Simulation summary

[r²SCAN ΔSCF on r²SCAN+rVV10 geometries] Ru(0001), with a quarter layer of O in hcp hollows (2×2), Cl atom (bonded to 3 Ru of the surface) of the adsorbed product of the step TiCl4 → TiCl3* + Cl*, coverage 0.99 per nm² (remark: its lab check passed, but had no case like this; the product may have lower forms): Fermi-referenced Cl 2p3/2 XPS binding energy calibrated to a single measured peak = 198.58 eV
[r²SCAN ΔSCF on r²SCAN+rVV10 geometries] bare α-Al2O3(0001), Cl atom (in Cl3Si; bonded to Si, and to Al of the surface) of reacted SiCl4 (split into Cl3Si (on Al and O) and Cl (on Al)), coverage 0.73 per nm² (remark: its lab check passed, but had no case like this; other products may be lower): Cl 2p3/2 binding energy (referenced to the vacuum level of the adsorbate-free surface, calibrated to one measured line) = 205.86 eV
[RPBE ΔSCF on r²SCAN+rVV10 geometries] Mo(110) (clean surface), Cl atom (in Cl3Ta; bonded to Ta, and to 2 Mo of the surface) of reacted TaCl5 (split into Cl3Ta (on Mo) and 2 × Cl (on Mo)), surface concentration Γ = 0.89 nm⁻² (remark: its lab check passed, but had no case like this; other products may be lower): Fermi-referenced Cl 2p3/2 XPS binding energy calibrated to a single measured peak = 199.51 eV
[HSE06 ΔSCF on r²SCAN+rVV10 geometries] (101) face of alpha-cristobalite SiO₂ carrying 4.9 hydroxyls per square nanometre as single silanols, Cl atom (bonded to Nb; Cl-Nb 2.26 Å) of intact adsorbed NbCl5, surface concentration Γ = 0.61 nm⁻² (remark: its lab check passed, but had no case like this): Cl 2p3/2 binding energy (referenced to the vacuum level of the adsorbate-free surface, calibrated to one measured line) = 205.35 eV